Simulation summary

At the DFT (PBEsol) level, BaCu2PAs (I4mm) shows an electronic density of states near the Fermi level (within about 0.2 eV) of 0.469 states/eV per atom.
According to DFT-LDA, a (10-11) slab of Sb (~11 Å thick) (remark: doubtful: a label or description may not fit the structure that was computed) has an electronic density of states near the Fermi level (within about 0.2 eV) of 0.159 states/eV per atom.
At the DFT (PBEsol) level, a (11-20)-oriented surface of C3NbSi2 (P3m1, no. 156) (7.9 Å thick) shows an electronic density of states near the Fermi level (within about 0.2 eV) of 0.252 states/eV per atom.
At the RPBE level, a (0001)-oriented surface of 4H-Cu (4.1 Å thick) shows an electronic density of states near the Fermi level (within about 0.2 eV) of 0.358 states/eV per atom.